Q: What does r2SCAN+D3(BJ)-ATM give for a (100) slab of ZnIn₂GeN₄ in I-42m (4.8 Å thick film) (remark: doubtful: it includes the strain energy of another functional's geometry)?
A: The surface energy σ is 2.7 J/m².

Task: estimate the r2SCAN+D3(BJ)+SOC result for a (100) slab of CdZn₄Te₅ in I-4 (19.4 Å thick film) (remark: doubtful: it includes the strain energy of another functional's geometry).
Answer: surface energy σ 0.7 J/m²

Q: What does r2SCAN give for a (100) slab of In₅AsSb₄ in I-4 (20.3 Å thick film)?
A: The surface energy σ is 0.6 J/m².

Task: estimate the HISS+SOC result for a (100) slab of PdCu₃ in I4/mmm (9.2 Å thick film) (remark: doubtful: it includes the strain energy of another functional's geometry).
Answer: surface energy σ 1.4 J/m²

Q: What does LDA give for a (001) slab of MgScGa in Pnma (12.4 Å thick film) (remark: doubtful: it includes the strain energy of another functional's geometry)?
A: The surface energy σ is 1.4 J/m².

Task: estimate the PET-OMat-S (machine-learned potential) result for the (110) surface of ZrAuGa in F-43m (8.8 Å film).
Answer: surface energy σ 1.7 J/m²

Q: What does LDA give for a (10-10) slab of K₄ZnSb₂ in R-3m (8.6 Å thick film) (remark: doubtful: it includes the strain energy of another functional's geometry)?
A: The surface energy σ is 0.3 J/m².

Task: estimate the r2SCAN+SOC result for the (110) surface of Nb5V in C2/m (12.2 Å film) (remark: doubtful: it includes the strain energy of another functional's geometry).
Answer: surface energy σ 2.5 J/m²

Q: What does SevenNet-l3i5 (machine-learned potential) give for a (010) slab of ZnBi₂O₄ in C2/m (8.5 Å thick film)?
A: The surface energy σ is 0.5 J/m².

Task: estimate the HSE06 result for a (110) slab of HgGeSb₂ in I-42d (11.2 Å thick film) (remark: doubtful: it includes the strain energy of another functional's geometry).
Answer: surface energy σ 0.4 J/m²

Task: estimate the MS-B86bl result for the (10-10) surface of LaPdGa in P-62m (18.6 Å film) (remark: doubtful: it includes the strain energy of another functional's geometry).
Answer: surface energy σ 1.1 J/m²

Q: What does MACE-MPA-0 (machine-learned potential) give for a (110) slab of NiAlP in F-43m (15.4 Å thick film)?
A: The surface energy σ is 0.9 J/m².

Task: estimate the r2SCAN result for a (110) slab of MgAuSb in F-43m (11.4 Å thick film).
Answer: surface energy σ 0.7 J/m²

Task: estimate the PBEsol result for the (11-20) surface of VFeSb in P63/mmc (6.5 Å film) (remark: doubtful).
Answer: surface energy σ 1.3 J/m²

Q: What does HSE06 give for the (110) surface of Y4RuPt3 in P4/mmm (7.3 Å film) (remark: doubtful: it includes the strain energy of another functional's geometry)?
A: The surface energy σ is 1.3 J/m².

Q: What does HSE06 give for a (0001) slab of CuZnAs in P-3m1 (14.4 Å thick film) (remark: doubtful: it includes the strain energy of another functional's geometry)?
A: The surface energy σ is 0.6 J/m².

Task: estimate the SevenNet-0+D3(BJ) (machine-learned potential) result for a (010) slab of Ba₃MgGe₂ in Ibam (23.0 Å thick film).
Answer: surface energy σ 0.3 J/m²

Q: What does PBEsol give for the (001) surface of Hf2CuSi4 in Cmcm (3.6 Å film)?
A: The surface energy σ is 1.9 J/m².

Q: What does r2SCAN give for a (100) slab of Cd₂HgTe₃ in Pmn2₁ (9.2 Å thick film)?
A: The surface energy σ is 0.2 J/m².

Q: What does r2SCAN+SOC give for a (11-20) slab of Hf₂GaN in R-3m (9.5 Å thick film) (remark: doubtful: it includes the strain energy of another functional's geometry)?
A: The surface energy σ is 2.0 J/m².

Q: What does PET-OMat-S (machine-learned potential) give for a (100) slab of cesium lead bromide in Cmcm (8.9 Å thick film)?
A: The surface energy σ is 0.1 J/m².

Task: estimate the r2SCAN+SOC result for a (0001) slab of Ir₂In₃ in P-3m1 (16.5 Å thick film).
Answer: surface energy σ 1.1 J/m²

Task: estimate the HISS result for a (001) slab of SrPtGe in P2₁3 (13.2 Å thick film) (remark: doubtful: it includes the strain energy of another functional's geometry).
Answer: surface energy σ 1.1 J/m²

Q: What does r2SCAN give for a (110) slab of Al₂SiTe in I-42d (18.9 Å thick film)?
A: The surface energy σ is 0.7 J/m².